Computed values

formula & system & functional & remark & net s spin on the atom (in its PAW sphere) [electrons] & net p spin on the atom (in its PAW sphere) [electrons] \\
\hline
amorphous InGaZnO4 (cooled at 3 K/ps) & O atom (neighbours Ga at 1.97 Å (which has 5 O), In at 2.14 Å (4 O), In at 2.24 Å (6 O), In at 2.42 Å (5 O); 4.18 Å from the defect) at an O vacancy holding one H (charge 0; as H on metal; the missing O was bonded to 2 In, 1 Ga and 1 Zn; nearest metals In at 1.6 Å, Ga at 2.3 Å, Zn at 2.3 Å, In at 2.4 Å and Ga at 3.4 Å) & LAK on r2SCAN geometries & a learned potential made the glass; it may ionize in a larger cell; this form is never the stable one in HSE06 & 0.004 & 0.045 \\